Computed values

Q: What does DFT (PBEsol) give for Hg6SSe5 (R3)?
A: The bulk modulus is 52 GPa.

Q: What does SevenNet-l3i5 (machine-learned potential) give for RuIrCuAl (P4mm)?
A: The bulk modulus is 212 GPa.

Q: What does PET-OMat-S (machine-learned potential) give for MnFe2Ni9 (Cmmm)?
A: The bulk modulus is 173 GPa.

Q: What does DFT (PBE) give for TiSi (Cmmm)?
A: The bulk modulus is 130 GPa.

Task: estimate the DFT (PBE) result for L21 ZrCu2Al.
Answer: bulk modulus 128 GPa

Q: What does PET-OMat-S (machine-learned potential) give for ordered EuSe0.5Te0.5 (P4/mmm)?
A: The bulk modulus is 37 GPa.

Task: estimate the DFT (PBEsol) result for CaF2-type PtAl2.
Answer: bulk modulus 140 GPa

Q: What does DFT-LDA give for bct Sn (I4/mmm)?
A: The bulk modulus is 59 GPa.
When Sn (I4/mmm) is measured, the bulk modulus is 56.65 GPa (body-centered tetragonal, high-pressure phase, extrapolated to zero pressure, diamond anvil XRD).